* ScTaC [P-3m1]: r²SCAN+rVV10 D_calc 8.62 g/cm³, decomposition energy ΔE_d (compound minus competing phases) 8 meV atom⁻¹, cohesive energy (E_coh) 7.40 eV atom⁻¹, total DOS at the Fermi energy 0.35 per eV per atom
* Ta2Fe7 [Fmmm], (001) surface: r2SCAN meta-GGA E_surf 2.32 J/m²
* MgZr3O [Cmcm], interstitial B: r2SCAN meta-GGA binding energy of a single interstitial B atom 0.01 eV, ΔV_rel(B_i) 6.9 Å3, difference in total cell magnetic moment (with minus without one interstitial B atom) 0.00 μB
* LuRh3B [Pm-3m], (111) surface: DFT (PBEsol) electron work function 4.72 eV
* hexagonal AgErSn(10-13) surface [No. 186]: r2SCAN meta-GGA E_surf 1.20 J/m²
* Na4SeO5 [P-1]: r²SCAN, with faces that a learned potential relaxed and DFT didn't formation energy of a 5 nm nanoparticle from MLIP-relaxed slabs (no DFT relaxation) -1.419 eV atom⁻¹
* monoclinic Ag2CdS2Se2Sn [No. 5], tin-site rhodium (RhSn): the study of a defect (r²SCAN+rVV10, against HSE06's band edges) ΔE_f of the defect at midgap under optimal growth conditions for its formation 2.38 eV
* orthorhombic AsCuSe [No. 60]: r2SCAN meta-GGA D_calc 5.62 g/cm³, decomposition energy ΔE_d (compound minus competing phases) -30 meV atom⁻¹, cohesive energy (E_coh) 3.27 eV atom⁻¹ [expt.: density = 5.5 g/cm³ (single crystal, measured density)]
* triclinic Bi16FeO56Sn15 [No. 2]: r2SCAN meta-GGA average volume per atom 13.7 Å³/atom
* monoclinic O8RaV4 [No. 12]: r²SCAN+U average volume per atom 15.0 Å³/atom
* tetragonal BaO12Sr3Ti4 [No. 107], titanium-site indium (InTi): the study of a defect (r²SCAN, against HSE06's band edges, with one trapped carrier's self-interaction removed) ΔE_f of the defect at midgap under optimal growth conditions for its formation 0.39 eV
* tetragonal Cu16Mg32NSc16 [No. 123], no spin: r2SCAN meta-GGA average volume per atom 19.2 Å³/atom
* cubic OScZr3 [No. 221]: r2SCAN meta-GGA elongation of the equilibrium crystal habit 1, flatness of the crystal's equilibrium form 1, surface area fraction of the dominant form on the equilibrium crystal shape 49.4 %, Wulff-averaged surface energy 1.52 J/m², E_form (5 nm NP) -0.920 eV atom⁻¹, ECS sphericity 0.93
* Cu2ZnSiTe2Se2 [C2], (100) surface: r2SCAN meta-GGA (remark: may be polar) E_surf 0.70 J/m²
* tetragonal CaPd4Sn2(2 1 1) surface [No. 136], slab: large: RPBE RPBE adsorption energy of O -0.14 eV
* thoreaulite (O6SnTa2), native tantalum interstitial (Ta(i)): r²SCAN, against HSE06's band edges defect donor level below the conduction band edge 0.63 eV, acceptor energy level E_A measured from the top of the valence band 2.59 eV, trap depth of the deepest defect level, relative to the nearest band edge 1.20 eV